First-principles data

Formula	Symmetry	Case	Theory	Remark	Surface energy [J/m²]
Mo2Sb3	C2/m, no. 12	(100)-oriented surface, 11.8 Å thick layer	MACE-MPA-0 (machine-learned potential)	-	0.59
La2Pd6Al	R-3m, no. 166	(0001)-oriented surface, 5.8 Å thick layer	PET-OMat-S (machine-learned potential)	-	0.81
Ti6Ru5Ir	Immm, no. 71	(001)-oriented surface, 12.9 Å thick layer	r2SCAN+SOC	doubtful: it includes the strain energy of another functional's geometry	2.70
Ir8Rh	I4/mmm	(100) surface, 12.2 Å film	SevenNet-0 (machine-learned potential)	-	2.91